First-principles data

Task: estimate the DFT-r2SCAN result for rutile (TiO2).
Answer: gap slope with pressure 4.3 meV/GPa, theoretical gap slope with log volume -0.99 eV, theoretical least direct gap slope with log volume -0.99 eV and hydrostatic bulk modulus 230 GPa
In experiments on TiO2 (P42/mnm), the pressure slope of the gap is 11.7 meV/GPa (rutile, 298 K, direct forbidden edge) and the bulk modulus is 209 GPa (rutile, ultrasonic).

Q: What does r²SCAN+U give for orthorhombic β-NaVO(PO4)?
A: The gap slope with pressure is -34.3 meV/GPa, the theoretical gap slope with log volume is 3.17 eV, the theoretical least direct gap slope with log volume is 3.01 eV, the log moment slope with log volume is 0.23 and the hydrostatic bulk modulus is 92.4 GPa.

Q: What does r²SCAN+rVV10 give for BaCuPS4 (I-4)?
A: The gap slope with pressure is -64.5 meV/GPa, the theoretical gap slope with log volume is 2.21 eV, the theoretical least direct gap slope with log volume is 1.60 eV and the hydrostatic bulk modulus is 34.3 GPa.

Q: What does DFT-r2SCAN give for La2Cu2O2TeS (P4mm)?
A: The gap slope with pressure is -9.7 meV/GPa, the theoretical gap slope with log volume is 0.77 eV, the theoretical least direct gap slope with log volume is 0.77 eV and the hydrostatic bulk modulus is 79.0 GPa.